DFT results

compound; space group; case; method; remark; mean density of states in a window of roughly ±0.2 eV centred on EF [states/eV per atom]
orthorhombic Ta5W; Cmmm; (100) surface plane, d_slab = 13.8 Å; r2SCAN+SOC; -; 1.212
tetragonal TiW2Mn; P4/nmm; (100) surface plane, d_slab = 6.5 Å; DFT-r2SCAN; doubtful: a missing or small moment may come from starting with too little spin, or none; 1.028
hexagonal Ti3AsSe3; P6_3/m; (10-10) surface plane, d_slab = 8.5 Å; DFT (LDA); -; 0.588
Cu3Si (tricopper silicide); -; thin (0001)-oriented layer, thickness ≈ 8 Å; rVV10; -; 0.274